Computed values

When a (010) slab of HfNb2CN2 [Imm2, no. 44] (4.4 Å film) is calculated with GGA-PBEsol, the electron work function is 3.05 eV.
We ran GGA-PBEsol on PdCd2Al [Pm, no. 6] and found that its cell volume per atom is 18.3 Å³/atom.
When a (110) slab of cubic caesium hexafluoroaluminate (6.5 Å film) is calculated with PBE0@PBE, the VBM depth below vacuum is 8.36 eV.
We ran GGA-PBE on the (11-20) surface of HfZrN2 [P-6m2] (9.5 Å film) and found that its surface energy σ is 2.44 J m⁻².
When Co substituting for Cu in NiCuZn2 [Pmmm] (under -2.4% of biaxial strain in the (010) plane ({001} on the underlying tetragonal axes), 12.5% Co) is calculated with GGA-PBE, the a-axis length is 2.633 Å, the b is 3.545 Å, the unit-cell edge length c is 5.303 Å, the avg. dopant–NN distance (12 neighbors) is 2.590 Å and the change in average atomic volume is -0.503 %.
When In_i^{0} in Cd2In3GaO8 [R-3m, no. 166] (28-atom cell, from the pure elements) is calculated with PBE+D3(BJ) (remark: doubtful: it includes the strain energy of another functional's geometry), the E_f is 3.36 eV.
When a neutral O interstitial in willemite-II Si3N4 [I-43d] (28-atom cell) is calculated with HSE06@PBE, the theoretical largest gap near E_F is 4.866 eV and the theoretical energy gap between occupied and unoccupied states is 4.866 eV. In experiments on undoped Si3N4 (amorphous), the band gap is 5.0 eV (stoichiometric).
We ran GGA-PBE on Vac_Si^{0} (next to 2 C) in Si5C4Ge [Cm, no. 8] (30-atom cell) and found that its density of states N(E) averaged over approximately E_F ± 0.4 eV is 0.146 states/eV per atom.